Computed values

LAK gives La-substituted Hf site in an a-HfO2 stack with TiN(001) electrodes on both sides and 5.2 more O per square nanometre (2.9 Å from the electrode's outer plane at interface 1, at a site bonded to 1 N + 7 O, 8.6×10¹³ per cm²) (remark: one site in one model; includes a wider rearrangement of the stack; not checked against measurements) a formation energy E_form at the metal electrode's Fermi level (chemical potentials from dhcp La and hcp Hf) of -0.01 eV.